Calculated properties

Calculations on RaNaAgSiS4 (space group C2) with r2SCAN yield an onset energy of strong light absorption (abs. coeff. 10/μm) of 3.640 eV, a reflectance R at λ = 589 nm of 16.08 %, a refractive index at a wavelength of 589 nm of 2.339, an extinction coefficient k at 589 nm of 0.000, a refractive index at a wavelength of 193 nm of 2.460 and an extinction coefficient k at 193 nm of 1.436.
With r2SCAN, we obtain for C3 Lu4 (space group #220) an atomic volume of 15.6 Å³/atom.
Calculations on IrInO4 (space group P21/c) with r2SCAN yield a density of states within about 0.4 eV of the Fermi energy of 0.497 states/eV per atom.
With r2SCAN, we obtain for a Pb_Ga center (3-fold site) in Ba5 Ga5 Sn1 (space group #187) (1 of 20 replaced) a substitution energy E_sub of -0.04 eV.
Calculations on a Te_Sb center in Ca2 Ra1 Sb2 (space group #164) (1 of 12 replaced) with r2SCAN (remark: doubtful) yield a total spin magnetic moment of the cell of 0.273 μB and a largest local spin magnetic moment μ_spin of 0.008 μB.
Calculations on the (11-20) surface of KIrS2 (space group P-3m1) (14.7 Å film) with HSE06 yield an ionization energy of 3.86 eV.
With PET-OMat-S (machine-learned potential), we obtain for Cd3 Se3 Te1 Zn1 (space group #8) a ΔEf of -0.59 eV per atom.
Calculations on a (11-20) slab of La1 Mn1 O6 Sb1 (space group #149) (7.7 Å thick) with PBEsol yield a conduction band minimum below the vacuum level of 4.86 eV.